Simulation summary

We ran rVV10 on A15 PtTi₃ (remark: without LO-TO splitting) and found that its ω_max(Γ) is 312 cm-1.

We ran DFT-r2SCAN on FePO (space group P2₁/c) and found that its magnetic moment is 0.33 μB/atom.

We ran r2SCAN+rVV10 on Sr3Hf2PbO9 (space group P-3m1) and found that its E_form is -3.08 eV atom⁻¹.

When CrRu5 (space group Cmmm) is calculated with DFT-r2SCAN, the density of states within about 0.2 eV of the Fermi energy is 1.172 states/eV per atom, the modulus of rigidity (Hill average) is 166.9 GPa, the aggregate Young's modulus Y (VRH) is 426.9 GPa, the Poisson's ratio (Hill) is 0.279, the polycrystalline P-wave velocity is 6.837 km s⁻¹ and the polycrystalline shear wave velocity is 3.788 km s⁻¹.

We ran MACE-MPA-0 (machine-learned potential) on YHf2Al6 (space group P6/mmm) and found that its bulk modulus B_0 is 99 GPa.

When Rb4PdPtSe4 (space group C2/m) is calculated with DFT-HSE06 (remark: doubtful: it includes the strain energy of another functional's geometry), the ΔE_mix vs. Immm Rb₂PdSe₂ and Immm Rb₂PtSe₂ is 1.818 meV atom⁻¹.

We ran TPSS on ordered Mg₀.₅Zn₀.₅Se (space group Pmn2₁) and found that its E_form is -0.97 eV atom⁻¹.

When ordered Ba₀.₂₅Sr₀.₅Ca₀.₂₅S (space group Cmmm) is calculated with DFT-PBEsol, the hole effective mass m_h* harmonically averaged over directions is 0.508 mₑ, the modulus of rigidity (Hill average) is 32.71 GPa, the aggregate Young's modulus Y (VRH) is 81.36 GPa, the highest Γ-point phonon frequency of the simulation cell is 245.0 cm-1, the ΔE_mix vs. Cmmm BaSr₃S₄ and Cmmm BaCa₃S₄ is -5.211 meV atom⁻¹ and the Poisson's ratio (Hill) is 0.244.

We ran DFT-r2SCAN on Mo₃Ti (space group Immm) and found that its lowest zone-center optical phonon frequency (negative if imaginary) is 185.4 cm-1, its electron-phonon coupling strength λ is 0.319 and its electronic MFP λ_e (T = 300 K) is 11.10 nm.

When In₂AlTe₂S₂ (space group Cm) is calculated with DFT-HSE06, the calculated band gap is 0.00 eV.

When Al₃PAs₂ (space group Imm2) is calculated with GFN1-xTB (tight binding), the modulus of rigidity (Hill average) is 31.75 GPa, the aggregate Young's modulus Y (VRH) is 82.49 GPa, the Poisson's ratio (Hill) is 0.299, the theoretical Vickers hardness (H_v, empirical model) is 4.795 GPa, the polycrystalline P-wave velocity is 5.733 km s⁻¹ and the polycrystalline shear wave velocity is 3.070 km s⁻¹.

We ran DFT-r2SCAN on Cu₂NiMn (space group I-4m2) and found that its lowest zone-center optical phonon frequency (negative if imaginary) is 182.4 cm-1.